Simulation summary

Calculations on an O atom (bonded to 4 Zn; 3.82 Å from the defect) at interstitial H (charge -1; as a hydroxyl; nearest metals Zn at 2.4 Å, In at 2.5 Å, Zn at 2.5 Å, Zn at 2.9 Å and Ga at 3.1 Å) in low-density amorphous InGaZnO4 (4.75 g/cm³) with r2SCAN (remark: such values missed their lab check; a learned potential made the glass; metals trap two of the electrons, and in HSE06 such forms are almost never as stable as charge +1) yield a ¹⁷O C_Q of 1.65 MHz and an asymmetry ηQ of the quadrupole coupling tensor of 0.35.